DFT results

crystal  symmetry  system  method  remark  result
W3MoS3Se5  P3m1  -  PBEsol+DMFT  -  largest paramagnetic-state d-shell local moment at long times 0.000 μB; largest instantaneous d-shell magnetic moment 1.749 μB
VPdSb  F-43m, No. 216  under 2.5 GPa pressure  PBEsol+DMFT  -  largest paramagnetic-state d-shell local moment at long times 2.554 μB; largest instantaneous d-shell magnetic moment 2.946 μB
ZrPdSi  P-6m2, No. 187  -  PBEsol+DMFT  -  largest paramagnetic-state d-shell local moment at long times 0.000 μB; largest instantaneous d-shell magnetic moment 0.786 μB; effective mass enhancement 1.006
Hf2FePd9  P-3m1, No. 164  -  PBEsol+DMFT  not the ground state  largest paramagnetic-state d-shell local moment at long times 2.989 μB; largest instantaneous d-shell magnetic moment 3.084 μB
Ta2NbW3  P4/mmm, No. 123  -  PBEsol+DMFT  -  largest paramagnetic-state d-shell local moment at long times 0.049 μB; largest instantaneous d-shell magnetic moment 1.703 μB; effective mass enhancement 1.011
NiAs-type CrSe  P63/mmc, No. 194  -  PBEsol+DMFT  not the ground state  largest paramagnetic-state d-shell local moment at long times 4.004 μB; largest instantaneous d-shell magnetic moment 4.134 μB
TiTaNb2Ge2  P4mm  -  PBEsol+DMFT  -  largest paramagnetic-state d-shell local moment at long times 0.132 μB; largest instantaneous d-shell magnetic moment 1.707 μB; effective mass enhancement 1.105
Nb2Pt3  Immm  -  PBEsol+DMFT  -  largest paramagnetic-state d-shell local moment at long times 0.079 μB; largest instantaneous d-shell magnetic moment 1.721 μB; effective mass enhancement 1.072